Computed values

ZnCdSn2O6 (space group R3), +3.6% strain along [0001], no Poisson relaxation | HSE06@PBE | calculated direct band gap: 2.606 eV